{"compound": "tetragonal Si4C2SnGe", "space_group": "I-4", "method": "PBEsol", "calculated density [g/cc]": 4.316, "⟨dNN⟩ [Å]": 2.069, "cell parameter a [Å]": 5.102, "cell length c [Å]": 9.686, "mean bond length at the Ge site for 4-fold coordination [Å]": 2.409, "mean bond length at the Sn site for 4-fold coordination [Å]": 2.509}
{"compound": "monoclinic Sn4S5Te2Se", "space_group": "Cm", "method": "r²SCAN", "calculated density [g/cc]": 4.987, "⟨dNN⟩ [Å]": 2.656, "cell parameter a [Å]": 13.29, "unit-cell edge length b [Å]": 7.632, "cell length c [Å]": 7.843, "β (conventional cell) [°]": 125.8}
{"compound": "monoclinic SnSi7Ge3C5", "space_group": "Cm", "method": "LDA", "calculated density [g/cc]": 4.394, "⟨dNN⟩ [Å]": 2.008, "cell parameter a [Å]": 11.89, "unit-cell edge length b [Å]": 6.914, "cell length c [Å]": 6.519, "β (conventional cell) [°]": 123.2}
{"compound": "orthorhombic ZrPtS4", "space_group": "Imma", "method": "PBE", "calculated density [g/cc]": 5.248, "⟨dNN⟩ [Å]": 2.458, "cell parameter a [Å]": 7.322, "unit-cell edge length b [Å]": 7.388, "cell length c [Å]": 9.699, "mean bond length at the Pt site for 6-fold coordination [Å]": 2.434}
{"compound": "monoclinic In2SiGeO7", "space_group": "Cm", "method": "PBEsol", "calculated density [g/cc]": 5.351, "⟨dNN⟩ [Å]": 1.764, "cell parameter a [Å]": 6.600, "unit-cell edge length b [Å]": 8.770, "cell length c [Å]": 4.848, "β (conventional cell) [°]": 102.0}
{"compound": "rhombohedral Na3LiNb4O12", "space_group": "R3", "method": "PBEsol", "calculated density [g/cc]": 4.552, "⟨dNN⟩ [Å]": 1.976, "cell parameter a [Å]": 5.420, "cell length c [Å]": 27.51, "mean bond length at the Li site for 6-fold coordination [Å]": 2.257, "mean bond length at the Na site for 6-fold coordination [Å]": 2.435}
{"compound": "orthorhombic In2GaAlAs4", "space_group": "Pmm2", "method": "PBEsol", "calculated density [g/cc]": 5.122, "⟨dNN⟩ [Å]": 2.511, "cell parameter a [Å]": 4.160, "unit-cell edge length b [Å]": 8.310, "cell length c [Å]": 5.870, "mean bond length at the As site for 4-fold coordination [Å]": 2.547}
{"compound": "triclinic InGaAl2N4", "space_group": "P1", "method": "PBE", "calculated density [g/cc]": 5.029, "⟨dNN⟩ [Å]": 1.944, "cell parameter a [Å]": 6.195, "unit-cell edge length b [Å]": 6.211, "cell length c [Å]": 6.523, "mean bond length at the Ga site for 4-fold coordination [Å]": 1.982}
{"compound": "hexagonal YH3O3", "space_group": "P63/m", "expt.": "density = 3.81 g/cm³ (hexagonal), a = 6.24, c = 3.53 Å (Y(OH)3 type)", "method": "LDA", "calculated density [g/cc]": 4.131, "⟨dNN⟩ [Å]": 1.180, "cell parameter a [Å]": 6.133, "cell length c [Å]": 3.454, "mean bond length at the Y site for 9-fold coordination [Å]": 2.376}
{"compound": "CdHgTe2", "space_group": "P-4m2", "method": "LDA", "calculated density [g/cc]": 7.168, "⟨dNN⟩ [Å]": 2.771, "mean bond length at the Cd site for 4-fold coordination [Å]": 2.767, "mean bond length at the Hg site for 4-fold coordination [Å]": 2.784}
{"compound": "monoclinic SrCaPd2In", "space_group": "Cc", "method": "r²SCAN", "calculated density [g/cc]": 6.190, "⟨dNN⟩ [Å]": 2.898, "cell parameter a [Å]": 10.31, "unit-cell edge length b [Å]": 5.906, "cell length c [Å]": 8.269, "β (conventional cell) [°]": 104.0}
{"compound": "Cs5KCl6", "space_group": "C2/m", "method": "LDA", "calculated density [g/cc]": 4.167, "⟨dNN⟩ [Å]": 3.348, "cell parameter a [Å]": 11.17, "unit-cell edge length b [Å]": 7.870, "cell length c [Å]": 8.763, "β (conventional cell) [°]": 108.6}
{"compound": "triclinic Na8TiSiO8", "space_group": "P1", "method": "PBEsol", "calculated density [g/cc]": 2.657, "⟨dNN⟩ [Å]": 1.997, "cell parameter a [Å]": 5.660, "unit-cell edge length b [Å]": 5.671, "cell length c [Å]": 8.585, "mean bond length at the Si site for 4-fold coordination [Å]": 1.672}
{"compound": "trigonal Cd3Mg2ZnS4Se2", "space_group": "P3m1", "method": "PBE", "calculated density [g/cc]": 4.037, "⟨dNN⟩ [Å]": 2.502, "cell parameter a [Å]": 4.154, "cell length c [Å]": 20.29, "mean bond length at the Zn site for 4-fold coordination [Å]": 2.485, "mean bond length at the Mg site for 4-fold coordination [Å]": 2.534}
{"compound": "triclinic HfSnSi2O8", "space_group": "P1", "method": "PBE", "calculated density [g/cc]": 3.333, "⟨dNN⟩ [Å]": 1.734, "cell parameter a [Å]": 5.322, "unit-cell edge length b [Å]": 5.710, "cell length c [Å]": 7.893, "mean bond length at the Si site for 4-fold coordination [Å]": 1.631}
{"compound": "monoclinic Cd3InGaGeO8", "space_group": "Cm", "method": "LDA", "calculated density [g/cc]": 6.857, "⟨dNN⟩ [Å]": 1.996, "cell parameter a [Å]": 17.81, "unit-cell edge length b [Å]": 3.150, "cell length c [Å]": 6.354, "β (conventional cell) [°]": 101.0}